NiAl (Pm3̄m), random substitution of nickel by molybdenum, 24% of Ni sites, equivalent to 11.8 per 100 total lattice sites; DFT (PBEsol); shortest Mo–Mo distance: 2.44 Å; shortest Mo–Ni distance: 2.73 Å; shortest Mo–Al distance: 2.48 Å; shortest Ni–Ni distance: 2.66 Å; shortest Ni–Al distance: 2.35 Å; shortest Al–Al distance: 2.64 Å